α-PbO2-type GeO2 (Pbcn) by HSE06 with spin-orbit coupling => signed inversion gap at the HSE06 level (positive if normal, negative if inverted) 3.90 eV, energy gap Eg from HSE06 with spin-orbit interaction 3.90 eV, topologically nontrivial band gap calculated with HSE06 0.00 eV
Tl₂Sb₃Te₆ (#12) by r2SCAN+rVV10 => current spin polarization (I_maj − I_min)/(I_maj + I_min) 0.00 %, root-mean-square band velocity at EF 4.12 10⁵ m/s, minimum plasma frequency over all directions 2.41 eV, ρλ product 32.4 10⁻¹⁶ Ω m², ρλ along the best axis 28.2 10⁻¹⁶ Ω m², resistivity–mean free path product along the least favorable axis 37.3 10⁻¹⁶ Ω m²
β-BaZn2As2 (I4/mmm) by r2SCAN+rVV10 => magnetization M 0.00 μB/atom
Ti₂SnO₆ (#136) by r2SCAN, of the electrons alone, at long wavelengths => optical birefringence 0.144, real part of the refractive index 2.414
MgBeSi₂P₄ (#82) by r2SCAN meta-GGA => EPC constant λ at a p-type doping level of 0.1 holes/atom (r2SCAN) 0.86, ω_log (r2SCAN, 0.1 holes/atom) 20.8 meV, r2SCAN-based critical temperature for superconductivity in anisotropic theory under p-type doping of 0.1 holes per atom 13.6 K, SC transition temperature (r2SCAN, hole-doped, 0.1 h⁺/atom) 12.5 K
LaNiB₃O₇ (#67) by r2SCAN+U => density 5.19 g/cm^3, signed distance to the hull of all other phases (positive above) -26 meV per atom
BaY₂S₄ (#62) by r2SCAN meta-GGA => density 4.07 g/cm^3, signed distance to the hull of all other phases (positive above) -74 meV per atom, E_coh 5.64 eV per atom [lab value: density 4.03 g/cm³ (CaFe2O4 type, X-ray density)]
SrCu3Si2 (C2/m) by linear response in r2SCAN => EPC constant λ (r2SCAN, SOC-corrected where applicable) 0.47
titanium disulfide (#164) by r2SCAN meta-GGA => magnetization M 0.00 μB/atom
Ag₂CdSiTe₃Se (#8) by r2SCAN, of the electrons alone, at long wavelengths => optical birefringence 0.111, real part of the refractive index 2.968
ScSn₃ (#221) by r2SCAN meta-GGA => atomic volume 24.3 Å³/atom
BaSr₃Bi₂O (#107), (107) surface by r2SCAN+rVV10 (remark: may be polar) => E_surf 0.79 J/m²
Ni6O7 (R-3), double counting: following, bands: r2scan, kelvin: 600 by r2SCAN+DMFT at 600 K, paramagnetic, with an assumed rate for phonons => ρ_DMFT(600 K) 267 μΩ cm
CaTl3 (Pm-3m) by r2SCAN+rVV10 => magnetization M 0.00 μB/atom
Ti₃B₄ (#71) by linear response in r2SCAN => electron-phonon coupling constant λ 0.22
beta-gallium, (041) surface by r2SCAN meta-GGA => E_surf 0.54 J/m² [lab value: Ga (Cmce): mean surface energy 0.767 J/m² (283 to 293 K)]